DFT results

Formula, Space group, Case, Theory, Result
MoS₂Te₂W, R3m, "Cr(Mo) center, 1 in 4", rVV10, calculated gap between the highest occupied and lowest unoccupied levels 0.000 eV
Mg₂SeTe, Cm, "Sb(Se) center (site 2 of 2), 1 in 12", DD-r²SCANH, calculated gap between the highest occupied and lowest unoccupied levels 1.844 eV; total spin moment per cell 1 μB; max. atomic spin moment ms 0.380 μB